Crystal; System; Theory; Remark; Result
organosilicate glass (SiCOH) with two methyl groups to three Si (modelled as Si27C18O45H54); one triplet O2 molecule, at one cell's bottleneck, centred 1.9 Å from the nearest atom of the undisturbed glass, closest contact O to H 2.31 Å, at the transition state; r2SCAN+rVV10; "the glass is a bond-switching model; the search can miss sites where the gas takes an electron or reacts; the gas only turns or shifts at the saddle; the top is approximate, as no saddle converged"; "net AIM charge on the molecule -0.02 e; molecular spin population as a fraction of that of the isolated molecule 0.99; length of the intramolecular bond (r_intra) 1.225 Å; Δr_max of the host atoms 1.11 Å; glass strain energy 0.18 eV"
phosphosilicate glass (PSG) with P:Si = 1:8 (Si32P4O74 model); one CH4 molecule, saddle point at a single cell's diffusion bottleneck, whose center is 2.82 Å from the closest atom of the guest-free glass, closest contact d(H–O) = 2.44 Å; r2SCAN+rVV10; "the glass is a bond-switching model; bonds of the glass change; the gas only turns or shifts at the saddle; counted from a lower form of the glass; one of the path's saddles is unconfirmed, so the barrier may be too low"; "net AIM charge on the molecule 0.01 e; largest bond distance within the molecule 1.088 Å; Δr_max of the host atoms 1.57 Å; glass strain energy 1.25 eV"